Calculated properties

cubic BN (F-43m) with C at 3.12% of the N positions and a dopant density of 2.7 × 10²¹ /cm³, periodic array of neutral dopants, at the undoped r2SCAN lattice, site symmetry -43m | r²SCAN (remark: the same calculation in HSE06 missed its lab check; another form is close in energy, and other methods may prefer it) | change in conductivity effective mass on including SOC (pristine host, rigid-band model, same hole density) 1 %
P-site-doped AlP (F-43m) with 7.6×10²⁰ Se atoms per cm³ (3.12% of that sublattice), periodic array of neutral dopants, at the undoped r2SCAN lattice | r²SCAN (remark: the same calculation in HSE06 missed its lab check) | SOC-induced change in the optical effective mass (undoped host, rigid-band approximation, same electron concentration) 0.0 %
Sb-site-doped InSb (F-43m) with 2.3×10²⁰ S atoms per cm³ (1.56% of that sublattice), periodic array of neutral dopants, at the undoped r2SCAN+rVV10 lattice | r²SCAN (remark: the same calculation in HSE06 missed its lab check) | SOC-induced change in the optical effective mass (undoped host, rigid-band approximation, same electron concentration) 0.0 %
heavily vanadium-doped SiGe (F-43m, 1.5×10²¹ dopant atoms/cm³ on 6.25% of the germanium sites), ordered alloy, periodic array of neutral dopants, at the undoped r2SCAN lattice | r²SCAN (remark: the same calculation in HSE06 missed its lab check) | change in conductivity effective mass on including SOC (pristine host, rigid-band model, same hole density) 5 %
BP (F-43m) with Si on 6.25% of the P sites (2.7×10²¹ cm⁻³), periodic array of neutral dopants, at the undoped r2SCAN lattice | r²SCAN (remark: the same calculation in HSE06 missed its lab check) | change in conductivity effective mass on including SOC (pristine host, rigid-band model, same hole density) 1 %
Br-doped 2H-MoSe2 (P63/mmc) with 1% of Se sites substituted (3.2×10²⁰ cm⁻³), bulk layered crystal, periodic array of neutral dopants, at the undoped r2SCAN+rVV10 lattice | r²SCAN on r²SCAN+rVV10 geometries (remark: the same calculation in HSE06 missed its lab check) | SOC-induced change in the optical effective mass (undoped host, rigid-band approximation, same electron concentration) 0.0 %
As-site-doped AlAs (F-43m) with 6.8×10²⁰ Si atoms per cm³ (3.12% of that sublattice), periodic array of neutral dopants, at the undoped r2SCAN lattice | r²SCAN (remark: the same calculation in HSE06 missed its lab check) | change in conductivity effective mass on including SOC (pristine host, rigid-band model, same hole density) 25 %
InP (F-43m) with Mn on 3.12% of the In sites (6.1×10²⁰ cm⁻³), periodic array of neutral dopants, at the undoped r2SCAN+rVV10 lattice, site symmetry -43m | r²SCAN (remark: the same calculation in HSE06 missed its lab check) | change in conductivity effective mass on including SOC (pristine host, rigid-band model, same hole density) 7 %
cubic BN (F-43m) with S at 3.12% of the N positions and a dopant density of 2.7 × 10²¹ /cm³, periodic array of neutral dopants, at the undoped r2SCAN lattice | r²SCAN (remark: the same calculation in HSE06 missed its lab check) | SOC-induced change in the optical effective mass (undoped host, rigid-band approximation, same electron concentration) 0.0 %
GaAlAs2 (P-4m2) with Te on 1.56% of the As sites (3.4×10²⁰ cm⁻³), ordered alloy, periodic array of neutral dopants, at the undoped r2SCAN lattice | r²SCAN (remark: the same calculation in HSE06 missed its lab check) | SOC-induced change in the optical effective mass (undoped host, rigid-band approximation, same electron concentration) 0.0 %
cubic SrTiO3 (Pm-3m) with Y at 6.25% of the Sr positions and a dopant density of 1.0 × 10²¹ /cm³, periodic array of neutral dopants, at the undoped r2SCAN lattice | r²SCAN (remark: the same calculation in HSE06 missed its lab check; forms that distort the whole host were lower) | SOC-induced change in the optical effective mass (undoped host, rigid-band approximation, same electron concentration) 1 %
Se-site-doped ZnSe (F-43m) with 6.9×10²⁰ Cl atoms per cm³ (3.12% of that sublattice), periodic array of neutral dopants, at the undoped r2SCAN lattice | r²SCAN (remark: the same calculation in HSE06 missed its lab check) | SOC-induced change in the optical effective mass (undoped host, rigid-band approximation, same electron concentration) 0.0 %
I-doped SnO2 (P42/mnm, 3.12% of O sites substituted, 1.7×10²¹ cm⁻³), periodic array of neutral dopants, at the undoped r2SCAN lattice, site symmetry m | r²SCAN (remark: the same calculation in HSE06 missed its lab check; the host is distorted throughout the cell; another form is close in energy, and other methods may prefer it) | SOC-induced change in the optical effective mass (undoped host, rigid-band approximation, same electron concentration) 0.0 %
As-doped diamond (Fd-3m) with [As] = 1.4×10²¹ cm⁻³ (0.781 at.% on C sites), periodic array of neutral dopants, at the undoped r2SCAN lattice | r²SCAN (remark: the same calculation in HSE06 missed its lab check) | SOC-induced change in the optical effective mass (undoped host, rigid-band approximation, same electron concentration) 0.0 %